Q: What does r2SCAN give for chalcopyrite zinc tin diphosphide (space group I-42d, no. 122)?
A: The electron-phonon coupling strength calculated with r2SCAN at a hole concentration of 0.05 per atom is 0.178, the logarithmic average phonon frequency ω_log at 0.05 holes per atom in r2SCAN is 17.7 meV, the anisotropic Tc at a doping of 0.05 holes per atom (r2SCAN) is 0.0 K and the r2SCAN superconducting transition temperature at a doping of 0.05 holes per atom is 0.0 K.

Task: estimate the r²SCAN+U result for FeTi2(PO4)3 (space group R-3c, no. 167).
Answer: crystal density 3.28 g/cc and energy relative to competing phases 12 meV/atom